{"compound": "hafnium(IV) selenide", "system": "two-dimensional crystal", "method": "optB88-vdW", "ionisation energy [eV]": 5.9}
{"compound": "ordered W₀.₅Mo₀.₅Se₂", "space_group": "#51", "system": "two-dimensional crystal, 2 layers", "method": "rVV10", "ionisation energy [eV]": 5.2}
{"compound": "dialuminum trisulfide", "space_group": "#167", "system": "(0001)-oriented surface, 10.9 Å film", "method": "DFT-r2SCAN", "ionisation energy [eV]": 7.3}
{"compound": "In2SeS", "space_group": "R3m", "system": "sheet, 1 layer", "method": "DFT (LDA)", "remark": "doubtful", "ionisation energy [eV]": 6.5}
{"compound": "As3 B1 Ga2", "space_group": "#44", "system": "(100)-oriented surface, 7.6 Å film", "method": "DFT-r2SCAN", "ionisation energy [eV]": 5.2}
{"compound": "ZrSSe", "space_group": "C2/m", "system": "sheet, 1 layer", "method": "DFT-PBE", "ionisation energy [eV]": 5.9}
{"compound": "B3 P2 Sb1", "space_group": "#156", "system": "(112̄0)-oriented surface, 6.8 Å film", "method": "DFT (LDA)", "ionisation energy [eV]": 5.1}
{"compound": "Bi1 Sb1 Te3", "system": "two-dimensional crystal, under +3% of biaxial strain in its plane", "method": "DFT-HSE06", "remark": "doubtful", "ionisation energy [eV]": 5.5}
{"compound": "wurtzite InN", "space_group": "P63mc", "system": "(10-10) surface, 6.1 Å film", "method": "DFT-PBEsol", "ionisation energy [eV]": 5.2}
{"compound": "Mo3 S1 Se3 Te2", "space_group": "#8", "system": "two-dimensional crystal, 1 layer", "method": "PBE+D3(BJ)", "remark": "doubtful", "ionisation energy [eV]": 5.2}
{"compound": "zinc germanium dinitride", "space_group": "#160", "system": "(112̄0)-oriented surface, 9.7 Å film", "method": "BLYP", "ionisation energy [eV]": 5.1}
{"compound": "alpha-quartz silicon(IV) oxide", "system": "(0001)-oriented surface, 7.3 Å film", "method": "PBE+D4", "ionisation energy [eV]": 8.6, "measured": "SiO2 (amorphous): ionisation energy 9.4 eV"}
{"compound": "diamond-cubic Ge", "space_group": "Fd-3m", "system": "(001) surface, 10.0 Å film, hydrogen-capped", "method": "SCAN", "ionisation energy [eV]": 4.9}
{"compound": "ditantalum pentoxide", "space_group": "#59", "system": "(100)-oriented surface, 9.7 Å film", "method": "revPBE", "ionisation energy [eV]": 6.0}
{"compound": "1T-stannic selenide", "space_group": "#164", "system": "two-dimensional crystal, 2 layers", "method": "DFT (LDA)", "ionisation energy [eV]": 6.1}
{"compound": "MoSiC2", "space_group": "P63mc", "system": "(11-20) surface, 6.2 Å film", "method": "DFT-PBEsol", "ionisation energy [eV]": 4.8}
{"compound": "cubic strontium difluoride", "space_group": "#225", "system": "(111)-oriented surface, 16.9 Å film", "method": "PBEsol+D3(BJ)", "ionisation energy [eV]": 7.7, "measured": "SrF2 (Fm-3m): ionisation energy 10.96 eV (printed as work function, Fermi energy plus half the gap)"}
{"compound": "zinc-blende GaAs", "space_group": "F-43m", "system": "(110) surface, 16.3 Å film", "method": "DFT-PBEsol", "ionisation energy [eV]": 4.9, "measured": "ionisation energy 5.47 eV (single crystal, (110) face, cleaved surface, photoelectric yield spectra)"}
{"compound": "ordered InP₀.₅As₀.₅", "space_group": "#122", "system": "(110)-oriented surface, 4.2 Å film", "method": "DFT-PBEsol", "ionisation energy [eV]": 5.2}
{"compound": "PtS2", "space_group": "P-3m1", "system": "sheet, 3 layers", "method": "DFT-PBEsol", "ionisation energy [eV]": 5.2}
{"compound": "MgZnO2", "space_group": "P4/mmm", "system": "(110) surface, 8.6 Å film", "method": "vdW-DF-C09", "ionisation energy [eV]": 4.6}
{"compound": "Bi1 Ge1 Sb1 Te4", "space_group": "#160", "system": "two-dimensional crystal, 2 layers", "method": "HSEsol", "remark": "doubtful", "ionisation energy [eV]": 5.1}
{"compound": "ordered Ge₀.₅Si₀.₅O₂", "space_group": "#4", "system": "(001)-oriented surface, 7.0 Å film", "method": "vdW-DF-C09", "ionisation energy [eV]": 8.0}
{"compound": "SnSiO4", "space_group": "Cmmm", "system": "(010) surface, 6.4 Å film", "method": "DFT-PBE", "ionisation energy [eV]": 7.4}